First-principles data

We ran GGA-PBEsol on Cl6CrNaTl2 [P-3m1] (remark: doubtful) and found that its m_h* (harmonic average over directions) is 3.098 m_e.
We ran WC on Ba3Bi2Na3Sb [P-62m] and found that its m_h* (harmonic average over directions) is 0.157 m_e.
When GaSi2GeC3N [Pm] is calculated with TASK, the m_h* (harmonic average over directions) is 0.543 m_e.
When F6HfK2 [P-62m] is calculated with rSCAN (remark: doubtful), the m_h* (harmonic average over directions) is 7.955 m_e.
When BiSbSe3 [Cm] is calculated with r²SCAN+D3(BJ), the m_h* (harmonic average over directions) is 0.384 m_e and the enthalpy of mixing ΔH_mix from the P-3m1 end members Bi2Se3 and Sb2Se3 is -1.954 meV atom⁻¹.
We ran PBEsol+D3 on a nanosheet of At2Cd [R-3m] (3-layer) and found that its m_h* (harmonic average over directions) is 0.536 m_e.
We ran vdW-DF on RbAg3Se2 [P-3m1] (remark: doubtful: it relaxed to a cell whose proportions differ from the given one's by over 8%) and found that its m_h* (harmonic average over directions) is 0.679 m_e, its Hill-averaged shear modulus G_H is 9.18 GPa, its Young's modulus E in the Hill approximation is 23.28 GPa, its elastic constant C11 is 32.06 GPa, its elastic constant C12 is 14.77 GPa and its elastic constant C13 is 12.49 GPa.
When a nanosheet of CdI2 [P-3m1] (4-layer) is calculated with rVV10, the m_h* (harmonic average over directions) is 0.815 m_e.